Task: estimate the rVV10 result for TiW₂O₈ (space group C2/m, monoclinic).
Answer: computed smallest direct gap 2.371 eV

Q: What does MGGAC give for ordered Sc₀.₂₅In₀.₅Al₀.₂₅N (space group R3̄m, rhombohedral) (at p = 4 GPa)?
A: The computed smallest direct gap is 2.789 eV.

Task: estimate the optB86b-vdW result for B2NP (space group P-4m2).
Answer: computed smallest direct gap 0.546 eV

Q: What does CAM-B3LYP give for B₂NAs (space group P4̄m2, tetragonal) (uniaxial strain ε = +0.8% along [001])?
A: The computed smallest direct gap is 3.885 eV.

Task: estimate the HSE06 hybrid DFT result for GaAl4AsSb4 (space group R3m).
Answer: computed smallest direct gap 0.473 eV and hole mass (harmonic mean over directions) 0.172 m_e

Q: What does sX-LDA give for Al₂NP (space group Cm, monoclinic) (under uniaxial strain of -3% in the [100] direction, other dimensions fixed)?
A: The computed smallest direct gap is 0.607 eV.

Task: estimate the DFT (PBEsol) result for Mg2Zn4S3Te3 (space group P3m1) (on the lattice of Cd2Zn4S3Te3).
Answer: computed smallest direct gap 0.355 eV

Q: What does HSE06 hybrid DFT give for RbHgScF₆ (space group P312, trigonal) (uniaxial strain ε = +2.4% along [112̄0])?
A: The computed smallest direct gap is 5.391 eV.

Q: What does B3PW91 give for HgPbSe₂ (space group Pmc2₁, orthorhombic)?
A: The computed smallest direct gap is 2.085 eV.

Q: What does HSE06 hybrid DFT give for KAgH₂ (space group C2/m, monoclinic)?
A: The computed smallest direct gap is 2.911 eV.

Task: estimate the HISS result for ordered Na₀.₅Li₁.₅BF₅ (space group C2/m, monoclinic) (+1% biaxial strain parallel to (001)).
Answer: computed smallest direct gap 10.84 eV, energy relative to the unstrained cell 0.614 meV/atom and mean in-plane stress, positive in tension 0.874 GPa

Q: What does HSE06 hybrid DFT give for Mg₅ZnO₆ (space group P6̄m2, hexagonal) (-1% biaxial strain parallel to (112̄0))?
A: The computed smallest direct gap is 4.713 eV.

Task: estimate the r2SCAN50 result for KRbLaSbSe₄ (space group P2/m, monoclinic).
Answer: computed smallest direct gap 3.896 eV

Q: What does HSE06 hybrid DFT give for MgSeO₄ (space group Cmcm, orthorhombic) (with the lattice vectors of MgMoO₄)?
A: The computed smallest direct gap is 5.041 eV.

Task: estimate the DD-r2SCANH result for ordered BiSbS₀.₅Se₀.₅Te₂ (space group Cm, monoclinic) (uniaxial strain ε = -1% along [001]).
Answer: computed smallest direct gap 0.757 eV

Task: estimate the sX-LDA result for LiHgBr₃ (space group C2/m, monoclinic).
Answer: computed smallest direct gap 2.727 eV